Calculated properties

When Cs2AlBrF4 (#123) is calculated with r²SCAN+rVV10, the ΔHf is -3.25 eV/atom.